DFT results

Formula & Case & Theory & Remark & Optical permittivity along a & Optical permittivity along b & Optical permittivity along c \\
\hline
rutile-phase TiO$_2$ doped substitutionally with 1 Dy in place of Ti and interstitially with 1 H per 8 formula units & energetically most favorable arrangement found, stress-free (P1), referred to the ideal rutile cell with a ≤ b & LDA & the same calculation in PBEsol on the r2SCAN+rVV10 structure missed its lab check & 6.40 & 6.44 & 7.21 \\
Ruddlesden-Popper Sr$_2$TiO$_4$ with 2 Ti replaced by Sn per 4 formula units & lowest arrangement found, stress-free, space group P21/c, the ideal Ruddlesden-Popper cell's axes a ≤ b & PBEsol & the same calculation in PBEsol on the r2SCAN+rVV10 structure missed its lab check & 4.39 & 4.39 & 4.40 \\